Task: estimate the r2SCANh result for Cu16In8Al7SbS32 [P-4, #81].
Answer: calculated SOC-corrected band gap 1.57 eV, calculated density 4.23 g/cm3 and energy relative to the most stable decomposition products 22 meV atom⁻¹

Q: What does HSEsol give for Cs16Ag7Bi8RhCl48 [Fm-3m, #225]?
A: The calculated SOC-corrected band gap is 1.70 eV, the calculated density is 4.31 g/cm3 and the energy relative to the most stable decomposition products is 13 meV atom⁻¹.